Simulation summary

CoRhNi10 [I4/mmm] (+1.5% shear strain between [001] and [110]) was studied in GGA-PBEsol, where its magnetic moment equals 0.75 μB/atom.

Cr3Al4 [I4/mmm] (-1.6% biaxial strain in the (001) plane) was studied in SCAN+rVV10, where its magnetic moment equals 0.30 μB/atom.

Fe3Sn4 [C2/m] (at 1.5 GPa) was studied in r²SCAN, where its magnetic moment equals 0.00 μB/atom.

Na2UF6 [P321] was studied in HSE06, where its magnetic moment equals 0.22 μB/atom.

TiMn2B4 [Immm] was studied in GGA-PBEsol, where its magnetic moment equals 0.53 μB/atom.

Within GGA-PBEsol, TaFeAgO6 [P312] is found to have a magnetic moment of 0.27 μB/atom.

Within WC, Eu4Sb2O [I4/mmm] is found to have a magnetic moment of 4.00 μB/atom.

Within MS-B86bl, Co5Al [P4/mmm] is found to have a magnetic moment of 1.29 μB/atom.

Within optPBE-vdW, V3MnIr4 [Cmmm] (remark: doubtful) is found to have a magnetic moment of 0.07 μB/atom.

CsCrTe2 [R3m] (at 2 GPa) was studied in HSE06, where its magnetic moment equals 0.75 μB/atom.

CsTiSe2 [C2/c] (-3% biaxial strain in the (100) plane) was studied in B3LYP, where its magnetic moment equals 0.25 μB/atom.

Within PBEsol+SOC, Fe3Co2 [P-3m1] (-4.5% biaxial strain in the (0001) plane) is found to have a magnetic moment of 2.24 μB/atom.

Within HSE06, Ni7Al [I4/mmm] is found to have a magnetic moment of 0.61 μB/atom.

Within WC, TiCo7 [P-6m2] (+1.5% biaxial strain in the (0001) plane) (remark: doubtful) is found to have a magnetic moment of 1.06 μB/atom.

Co2BO3F [R-3c] was studied in HSE06 (remark: not the ground state), where its magnetic moment equals 0.86 μB/atom.

CaMnO2 [P4/mmm] (spins up-up-down-down) was studied in optPBE-vdW, where its magnetic moment equals 0.00 μB/atom.

Within r²SCAN, MnIn2S2Se2 [C2] (spins up-up-down) is found to have a magnetic moment of 0.24 μB/atom.

Co2Pt4AuCu [P4mm] (-3% biaxial strain in the (110) plane) was studied in GGA-PBEsol, where its magnetic moment equals 0.62 μB/atom.

Within GGA-PBEsol, Mn2Co3Si [Cmmm] (+3% biaxial strain in the (001) plane) is found to have a magnetic moment of 1.50 μB/atom.

Mn3Ga [Pm-3m] was studied in revTPSS, where its magnetic moment equals 1.33 μB/atom. In experiments on Mn3Ga (tetragonal D0_22, I4/mmm), the saturation moment per atom is 0.25 μB (approximate value).

Within GGA-PBEsol, MnFe11Ir4 [Pm-3m] (+1.6% biaxial strain in the (001) plane, other dimensions held) is found to have a magnetic moment of 2.18 μB/atom.

Fe10Ga5Sn [Immm] was studied in mBEEF, where its magnetic moment equals 1.57 μB/atom.

Mn4CoPd15 [P4/mmm] (on the lattice of Mn4CoNi15) was studied in r²SCAN, where its magnetic moment equals 1.04 μB/atom.

Within r²SCAN, YV2O6 [C2/m] is found to have a magnetic moment of 0.11 μB/atom.